Computed values

crystal; space group; functional; resistivity at 300 K of a square wire 8 nm wide [μΩ cm]
Cu2 Ga1 La2; Immm; DFT (PBEsol); 90.5
Ag4 Al6 Ba1; P-6m2; DFT (PBEsol); 23.0
CdI2-type ZrTe2; -; DFT (PBEsol); 66.9
Sc2PdCu2; I4/mmm; DFT (PBEsol); 17.7
Ag1 Sn1 Y1; P6_3mc; DFT (PBEsol); 69.7
Ni1 Pd1 Si2; P2_1/m; DFT (PBEsol); 22.4
C15 CaPd2; Fd-3m; DFT (PBEsol); 35.5
C1 La1 Zn1; C2/m; DFT (PBEsol); 69.8
N3 Sc2 Zr1; Immm; DFT (PBEsol); 21.0
γ-MoC; P-6m2; DFT (PBEsol); 19.2
Ga1 N1 Ti3; Cmcm; DFT (PBEsol); 20.1
In3Se4; R-3m; DFT (PBEsol); 65.6
Cd6 Nd1; P4/mmm; DFT (PBEsol); 59.4
Pd8In2As; P4/mmm; DFT (PBEsol); 32.6
N2 Sc1 Zr2; Immm; DFT (PBEsol); 31.6
Ga1 Rh1 Zr4; I422; DFT (PBEsol); 48.1
Nb5 S2 Se2; C2/m; DFT (PBEsol); 68.1
ZnTi3N2; P63/mmc; DFT (PBEsol); 67.6
Mg1 O1 Sc3; Pm-3m; DFT (PBEsol); 49.4
V3 W5; P4/mmm; DFT (PBEsol); 14.8
Pd7ZnP2; I4/mmm; DFT (PBEsol); 28.7
B6 V5; Cmmm; DFT (PBEsol); 20.3
Nb3 P1; I-4; DFT (PBEsol); 252.9
N1 Ni2; P4/mmm; DFT (PBEsol); 36.7
Mo1 Pt2 Si3; Pmc2_1; DFT (PBEsol); 29.6
Cs3Cd7; Cmmm; DFT (PBEsol); 157.4
C1 Sb3 Zr5; P6_3/mcm; DFT (PBEsol); 85.2
Rh2ZrSi; Cmcm; DFT (PBEsol); 35.3
Ho1 Pt1; Cmcm; DFT (PBEsol); 17.9
Tm2 Zn17; R-3m; DFT (PBEsol); 37.0
Lu2CoGe6; C2/m; DFT (PBEsol); 57.6
Hf1 N2 Zr1; R-3m; DFT (PBEsol); 20.8